- kesterite SnZnCuAgSe4, gap: HSE06, wavelength: 2000, height: 310: MPB, on r²SCAN with the gap of HSE06 minimum center-to-center spacing of two waveguides at a wavelength of 2000 nm 1601 nm